DFT results

tetragonal CuAgCoTi in P4mm, tetragonal, at 6 gigapascals; HSE06; calculated electronic band gap: 0.00 eV
monoclinic V₆C₃N₂ in C2/m, monoclinic; r²SCAN; average nearest-neighbor distance at the 5-coordinate V site: 2.037 angstrom
K2Ag2ThS4 in C2/m, -1.6% uniaxial strain along [100]; SevenNet-0 (machine-learned potential) (remark: without LO-TO splitting); highest optical phonon frequency at Γ: 272 cm⁻¹
orthorhombic Zn₃HgSeTe₃ in Pmm2, orthorhombic; LDA; effective mass of electrons: 0.05 m_e
rhombohedral Ge₂Sb₂Se₅ in R3m, rhombohedral; rev-vdW-DF2; single-crystal elastic constant C44: 8.72 GPa; Poisson's ratio from the Hill-averaged bulk and shear moduli: 0.324
tetragonal CdPd₂Pt in P4/mmm, tetragonal; LDA (remark: doubtful); Fermi velocity averaged over the Fermi surface: 3.763 10⁵ m/s
TiSe in P63/mmc; HSE06; softest optical mode frequency at q = 0 (negative if unstable): 177.4 cm⁻¹
LiRhS2 in P-3m1; HLE17 (remark: doubtful); effective mass of electrons: 0.46 m_e
rhombohedral Sc₃S₂ in R3̄m, rhombohedral; HSE12; density of electronic states g(E) within roughly 0.2 eV on either side of the Fermi level: 0.472 states/eV per atom; polycrystalline shear modulus in the Voigt-Reuss-Hill approximation: 59.47 GPa; isotropic Young's modulus in the Voigt–Reuss–Hill (VRH) scheme: 147.0 GPa; single-crystal elastic constant C11: 176.2 GPa; single-crystal elastic constant C12: 35.10 GPa; single-crystal elastic constant C13: 63.10 GPa
hexagonal SnCuSc in P6₃mc, hexagonal, at the lattice parameters of ScPtSn; HSE06; density of electronic states g(E) within roughly 0.2 eV on either side of the Fermi level: 0.130 states/eV per atom
trigonal W₂InLuO₈ in P3̄m1, trigonal, at the lattice parameters of ScInW₂O₈; HSE06; calculated electronic band gap: 4.94 eV
tetragonal SrBaSbF in P4/nmm, tetragonal, at the lattice parameters of BaSrBiF; r2SCAN+D4 (remark: without LO-TO splitting); highest optical phonon frequency at Γ: 211 cm⁻¹
Sr2Sc3InO8 in Cm; GGA-PBEsol; polycrystalline shear modulus in the Voigt-Reuss-Hill approximation: 76.51 GPa; isotropic Young's modulus in the Voigt–Reuss–Hill (VRH) scheme: 196.1 GPa; highest zone-center phonon frequency of the computed cell: 648.7 cm⁻¹; energy of mixing ΔE_mix (reference states: SrSc₂O₄ and SrIn₂O₄, both in space group Cmcm): 9.712 meV atom⁻¹; Poisson's ratio from the Hill-averaged bulk and shear moduli: 0.281; longitudinal wave velocity of the polycrystalline aggregate: 6.952 km s⁻¹
tetragonal MnCa₂SeO₆ in I4/m, tetragonal; HSE06 (remark: not the ground state); E_f: -1.83 eV/atom
orthorhombic Pt₂PdBaO₆ in Cmmm, orthorhombic; GAM; Debye temperature from elastic wave velocities: 338.3 K
trigonal Al₂Ga₃La in P3̄m1, trigonal; GGA-PBEsol; K0: 73 GPa
trigonal PbFe₂Ba₃S₉ in P3̄m1, trigonal; r2SCAN-L; net magnetic moment μ: 0.43 Bohr magnetons per atom
rhombohedral AlCo₃Zr₂ in R3̄m, rhombohedral; vdW-DF3-opt1; V/N: 14.0 Å³/atom
trigonal ScLiS₂ in P3̄m1, trigonal; OFR2; calculated Eg (direct): 2.450 eV
triclinic In₃ZnAsTe₄ in P1, triclinic; r2SCAN+D4 (remark: doubtful); static relative permittivity: 12.3
trigonal AlAsSiSe in P3m1, trigonal; rVV10 (remark: doubtful); effective mass of electrons: 0.43 m_e
rhombohedral Zn₃HgSe₂Te₂ in R3m, rhombohedral; GGA-PBEsol; softest optical mode frequency at q = 0 (negative if unstable): 19.89 cm⁻¹
monoclinic Ga₂La₂TeSe₃ in Pm, monoclinic; HSE06; calculated electronic band gap: 0.84 eV
hexagonal Al₃Mo₄ in P6/mmm, hexagonal; TM; density of electronic states g(E) within roughly 0.2 eV on either side of the Fermi level: 0.588 states/eV per atom